BaAuSi2P3 (space group P21/m, No. 11) by PBEsol -> V/N 23 A^3/atom